DFT results

At the HSE06 level, a Ba–H defect pair (Ba<sub>Hf</sub>–H<sub>i</sub>) in baddeleyite-type HfO<sub>2</sub> (charge 0, spin 1/2, about C1 symmetry, nucleus: Hf with 8 O at 2.04 to 2.88 Å, 2.15 Å from the atom with the most spin) (remark: this charge is never the stable one) shows a site spin magnetisation (Voronoi-cell integration) of -0.007 electrons, a p-projected spin magnetization within the atom's PAW sphere of -0.001 electrons and a d-orbital spin population in the atom's PAW sphere of -0.006 electrons.